Computed values

When MoZrS8 (P422, #89) is calculated with SevenNet-l3i5 (machine-learned potential), the elastic tensor component C44 is 24.97 GPa, the Hill-averaged Poisson ratio is 0.286, the isotropic aggregate VP is 4.788 km/s, the aggregate shear-wave velocity VS is 2.621 km/s and the Debye temperature derived from elastic moduli is 321.9 K.

When CdHgS2 (R3m) (+1% uniaxial strain along [11-20]) is calculated with Stillinger-Weber (force field) (remark: without LO-TO splitting), the maximum zone-center phonon frequency (no LO-TO splitting) is 369 1/cm.

When HgY (Pm-3m, #221) is calculated with r²SCAN (remark: doubtful: the average over energy may be far from the value at the Fermi level itself, and can even change the other way), the electronic density of states near the Fermi level (within about 0.2 eV) is 0.730 states/eV per atom.

We ran HSE06 on cubic double perovskite BiInCs2Br6 and found that its calculated band gap is 0.73 eV.

When scandium nitride (P6_3/mmc, #194) (biaxial ε∥ = -1.5%, (0001) plane) is calculated with optB88-vdW, the directionally averaged hole effective mass (harmonic mean) is 0.339 m_0, the strain energy Es is 6.869 meV per atom and the mean biaxial stress (tension positive) is -5.647 GPa.

We ran PBE on Sn2PbBaO6 (P4/mmm, #123) and found that its volume is 14.3 Å³/atom.

We ran PBE on CdZnW2O8 (P2) and found that its shortest center-to-vertex distance in the W coordination polyhedron is 1.801 Å and its maximum first-shell bond length around tungsten is 2.120 Å.

When AsAl2BN4 (Cm, #8) is calculated with PBEsol, the calculated direct gap Eg,dir is 1.749 eV.

We ran PBE on SmCr2Cu2Al (P6/mmm) and found that its formation energy per atom is 0.00 eV atom⁻¹.

We ran LDA (VWN) on VNb2CN2 (I4mm, #107) and found that its electronic density of states near the Fermi level (within about 0.2 eV) is 0.750 states/eV per atom and its largest atomic spin magnetic moment is 0.000 μ_B.

We ran PBEsol on Ag3KSe2 (C2/m, #12) ((010) biaxial strain, ε∥ = +2.4%, ε⊥ = 0) and found that its mean distance to the closest neighbouring atom is 2.750 Å, its shortest center-to-vertex distance in the Se coordination polyhedron is 2.593 Å and its maximum first-shell bond length around selenium is 2.747 Å.

When HgPdRbCsI6 (P4/nmm, #129) is calculated with r²SCAN+D3(BJ)-ATM (remark: doubtful: it includes the strain energy of another functional's geometry), the energy relative to the I-4m2 ordering is -0.661 meV per atom.